DFT results

1. Cs2Rb2KNa3S4 (space group Fmm2): TASK (remark: doubtful) hole eff. mass (directional harmonic avg.) 2.370 m_0
2. MnNbVO6 (space group P1): PBEsol (remark: doubtful) hole eff. mass (directional harmonic avg.) 3.794 m_0
3. CaOF (space group C2/m): PBEsol (remark: doubtful) hole eff. mass (directional harmonic avg.) 7.606 m_0
4. RbAgCdTe2 (space group I-4m2): PBEsol hole eff. mass (directional harmonic avg.) 1.011 m_0, isotropic shear modulus μ (Hill approximation) 8.14 GPa, VRH Young's modulus 21.94 GPa, elastic stiffness constant C11 54.63 GPa, elastic stiffness constant C12 8.72 GPa
5. NaHgI3 (space group C2/m): r2SCAN hole eff. mass (directional harmonic avg.) 0.672 m_0
6. HgIn2SeTe3 (space group P1): r2SCAN hole eff. mass (directional harmonic avg.) 0.220 m_0
7. Na2GeMoN4 (space group I-4): BLYP hole eff. mass (directional harmonic avg.) 1.945 m_0
8. InGa3Al2P6 (space group Cm): PBEsol hole eff. mass (directional harmonic avg.) 0.258 m_0, isotropic shear modulus μ (Hill approximation) 45.77 GPa, VRH Young's modulus 115.7 GPa, Hill-averaged Poisson ratio 0.264, Vickers hardness predicted by an empirical model 6.911 GPa